Simulation summary

crystal  symmetry  case  functional  remark  result
ZrN  Fm3̄m  tensile axis [111], superimposed isotropic tension held at 2 GPa, remaining stresses relaxed, with the hydrostatically expanded crystal as the stress and strain reference  DFT (r2SCAN)  -  ε_trans (⊥ load, ⊥ [11̄0]) at ε_axial = +1% -0.3 %; ε_trans (⊥ load, ⊥ [11̄0]) at ε_axial = +2.5% -0.7 %; ε_trans (⊥ load, ⊥ [11̄0]) at ε_axial = +5% -1.3 %; ε_trans (⊥ load, ⊥ [11̄0]) at ε_axial = +7.5% -1.9 %; ε_trans (⊥ load, ⊥ [11̄0]) at ε_axial = +10% -2.3 %; ε_trans (⊥ load, ⊥ [11̄0]) at ε_axial = +12.5% -2.8 %
SiO₂  P4₂/mnm  rutile-type, [001] uniaxial tension, all other stress components relaxed  DFT (r2SCAN)  past the first instability in r2SCAN  ε_trans along [100] at ε_axial = +17.5% -4.0 %; ε_trans along [100] at ε_axial = +20% -4.4 %; ε_trans along [100] at ε_axial = +22.5% -4.8 %; ε_trans along [100] at ε_axial = +25% -5.0 %; ε_trans along [100] at ε_axial = +27.5% -5.3 %; ε_trans along [100] at ε_axial = +30% -5.5 %
Al₃Sc  Pm3̄m  Cu3Au-type (L1_2) structure, compressive loading along [100], other stress components fully relaxed  DFT (r2SCAN)  -  lateral strain in the [010] direction at 0.8% axial compression 0.1 %; lateral strain in the [010] direction at 2% axial compression 0.4 %; lateral strain in the [010] direction at 4% axial compression 0.8 %; lateral strain in the [010] direction at 6% axial compression 1.3 %; lateral strain in the [010] direction at 8% axial compression 2.0 %; lateral strain in the [010] direction at 10% axial compression 2.8 %
CaO  Fm3̄m  tensile loading in the [110] direction, uniaxial stress state  DFT (r2SCAN)  -  ε_trans along [001] at ε_axial = +1% -0.2 %; ε_trans along [001] at ε_axial = +2.5% -0.5 %; ε_trans along [001] at ε_axial = +5% -1.1 %; ε_trans along [001] at ε_axial = +7.5% -1.7 %; ε_trans along [001] at ε_axial = +10% -2.3 %; ε_trans along [001] at ε_axial = +12.5% -2.9 %
ZnO  P6₃mc  wurtzite, uniaxial compression along [21̄1̄0], all other stress components relaxed  DFT (r2SCAN)  past the first instability in r2SCAN  lateral strain in the [0001] direction at 26% axial compression 5.0 %; lateral strain in the [0001] direction at 28% axial compression 5.3 %; lateral strain in the [0001] direction at 30% axial compression 5.6 %
Mo  Im3̄m  periodically ordered alloy containing 1 Zr_Mo per 16 Mo lattice sites, charge-neutral Mo₁₅Zr cell with Pm-3m symmetry, uniaxial tensile loading along [100], all other stress components relaxed to zero  DFT (r2SCAN)  -  ε_trans along [010] at ε_axial = +1% -0.3 %; ε_trans along [010] at ε_axial = +2.5% -0.6 %; ε_trans along [010] at ε_axial = +5% -1.2 %; ε_trans along [010] at ε_axial = +7.5% -1.8 %; ε_trans along [010] at ε_axial = +10% -2.5 %; ε_trans along [010] at ε_axial = +11.2% -2.8 %
CeO₂  Fm3̄m  fluorite structure, uniaxial tension along [100], all other stress components relaxed  DFT (r2SCAN)  run without spin, though a magnetic state lies lower at the highest stress  ε_trans along [010] at ε_axial = +1% -0.2 %; ε_trans along [010] at ε_axial = +2.5% -0.6 %; ε_trans along [010] at ε_axial = +5% -1.1 %
Mo₃Si  Pm3̄n  Cr₃Si prototype, [100] tensile loading, all other stresses zero  DFT (r2SCAN)  past the first instability in r2SCAN  ε_trans (⊥ load, ⊥ [010]) at ε_axial = +20% -3.6 %; ε_trans (⊥ load, ⊥ [010]) at ε_axial = +22.5% -4.0 %; ε_trans (⊥ load, ⊥ [010]) at ε_axial = +25% -4.3 %; ε_trans (⊥ load, ⊥ [010]) at ε_axial = +27.5% -4.6 %; ε_trans (⊥ load, ⊥ [010]) at ε_axial = +30% -4.9 %; ε_trans (⊥ load, ⊥ [010]) at ε_axial = +32.5% -5.2 %